## triclinic BrI3LiMnNa [P1]
vdW-DF-C09 results
remark: doubtful: it includes the strain energy of another functional's geometry
E_mix (ref. NaLiMnI4 and NaLiMnBr4, both I-4): 1.669 meV atom⁻¹

## monoclinic GeSi2Sn3 [Cm], neutral Sn-on-Ge antisite defect (next to 1 Si and 3 Sn), 36-atom supercell
HSE results
calculated maximum bandgap in the neighbourhood of the Fermi energy: 0.695 eV
calculated gap between the highest occupied and lowest unoccupied levels: 0.695 eV

## orthorhombic O7SrV3 [Pmmn], Au on the vanadium site (10-fold site), 8.33% Au-doped
GGA-PBEsol results
calculated gap between the highest occupied and lowest unoccupied levels: 0.000 eV

## tetragonal BiFSe2Sr [P4/nmm], ultrathin sheet, 1L
HSE06+D3 results
electron affinity χ: 4.39 eV

## trigonal AgF6GeTl [P312], O on the F site, 5.56% O-doped
HSE12 results
remark: doubtful
calculated maximum bandgap in the neighbourhood of the Fermi energy: 2.989 eV

## MgRh2Si [Fm-3m], (110) surface, 4.2 Å film
LDA results
vacuum work function: 4.51 eV

## trigonal BHf4In2N [P-3m1], Al on the B site, 1 out of 4
r²SCAN results
cell length a: 3.348 Å
cell length c: 14.95 Å
mean dopant–neighbour distance over the 6 closest atoms: 2.572 Å
change in average atomic volume: 1.670 %

## TiAl3-type Ga3Hf, In on the Ga site (site 2 of 2), 1 out of 27
GGA-PBEsol results
average DOS within approximately ±0.4 eV of the Fermi level: 0.276 states/eV per atom

## tetragonal AlHfPt5 [P4/mmm]
r²SCAN results
average DOS within approximately ±0.4 eV of the Fermi level: 0.324 states/eV per atom

## orthorhombic HfO8SiTi2 [Imm2]
LDA results
reciprocal of the direction-averaged inverse hole effective mass: 1.913 m_e

## TiMn4Sn [F-43m], neutral Ti-on-Mn antisite, 24-atom cell
GGA-PBEsol results
average outward displacement of the defect's nearest neighbors: 0.042 Å
largest displacement of a host atom: 0.049 Å

## CsCl-type RuSi, Mn on the Si site, 1 out of 16
GGA-PBEsol results
average DOS within approximately ±0.4 eV of the Fermi level: 0.203 states/eV per atom
spin polarisation near the Fermi level: 25.66 %
net μ_spin per cell: 3.708 μB
highest spin moment of any atom: 3.280 μB

## SnPt2O6 [C2/m], sheet, 1 layer
r²SCAN+D3(BJ) results
remark: doubtful
me*: 1.35 m_e

## hexagonal Ag2S6TeV3 [P-62m], Cu on the Ag site, 1 out of 6
r²SCAN+SOC results
remark: doubtful: it includes the strain energy of another functional's geometry
substitution energy: 0.45 eV

## monoclinic As2CoP2Rh [Pc]
TPSS results
remark: doubtful: it includes the strain energy of another functional's geometry
E_mix (ref. RhAsP and CoAsP, both P21/c): 22.56 meV atom⁻¹

## triclinic Cu2La2P3 [P-1], neutral vacant Cu site (5-fold site), 28-atom supercell
GGA-PBEsol results
average DOS within approximately ±0.4 eV of the Fermi level: 0.368 states/eV per atom

## monoclinic HfK2PbSe4 [P2/m], Nb on the Hf site, 1 out of 4
GGA-PBEsol results
net μ_spin per cell: 1 μB
highest spin moment of any atom: 0.643 μB

## tetragonal In2LaNi9 [P4/mbm], (100)-oriented surface, 4.1 Å thick
r²SCAN results
average distance from each atom to its closest neighbor: 2.452 Å
film thickness measured between the outermost atomic centers: 2.550 Å
shortest interatomic distance: 2.339 Å

## monoclinic Se4Ta [C2/c], neutral Se-on-Ta antisite defect, 30-atom supercell
r²SCAN+SOC results
average DOS within approximately ±0.4 eV of the Fermi level: 0.256 states/eV per atom

## arsenopyrite-type IrN2, Sr on the Ir site, 1 out of 12
vdW-DF-C09 results
remark: doubtful: it includes the strain energy of another functional's geometry
substitution energy: 1.45 eV

## monoclinic CaClInO2 [C2/m], (100)-oriented surface, 21.6 Å thick
LDA results
remark: doubtful: it includes the strain energy of another functional's geometry
surface energy per unit area: 0.91 J m⁻²

## tetragonal AgPt6Zr [P4/mmm], neutral vacant Pt site (next to 2 Ag, 8 Pt and 2 Zr), 32-atom cell, chemical potentials of the pure elements
r²SCAN results
defect formation enthalpy ΔHf: 1.56 eV

## rhombohedral Cs4HgP2 [R-3m], (11-20)-oriented surface, 15.3 Å thick
HSE results
ionisation energy: 2.51 eV

## tetragonal AlMgPt2 [P4/mmm], (110)-oriented surface, 8.2 Å thick
GGA-PBEsol results
average DOS within approximately ±0.2 eV of the Fermi level: 0.401 states/eV per atom

## Ca3PdZn8 [C2/m], Na substituting for Ca (16-fold site), 1 in 9
HSE results
average DOS within approximately ±0.4 eV of the Fermi level: 0.350 states/eV per atom

## tetragonal As4BaCd2Cs4Sr [I-42m]
rMS-RPBEl results
reciprocal of the direction-averaged inverse hole effective mass: 3.719 m_e

## triclinic Al8IrRh2 [P1]
GGA-PBEsol results
average DOS within approximately ±0.4 eV of the Fermi level: 0.337 states/eV per atom

## tetragonal Ge3Hf4Mo [I4/mcm]
MACE-MPA-0 (machine-learned potential) results
heat of formation: -0.62 eV per atom

## TaZn7 [Fm-3m], Hg substituting for Zn (next to 12 Zn), 1 in 28
r²SCAN results
substitution energy: 0.54 eV

## hexagonal Ga3Ge2PtSr3 [P-62m], (10-10)-oriented surface, 18.6 Å thick
MACE-MPA-0 (machine-learned potential) results
surface energy per unit area: 0.63 J m⁻²

## rhombohedral CsCuRb4Sb2 [R-3m]
HSE results
cell volume per atom: 41.5 Å³/atom

## monoclinic HfSe4V [P21/m], ultrathin sheet, 1L
rVV10 results
magnetization M: 0.19 Bohr magnetons per atom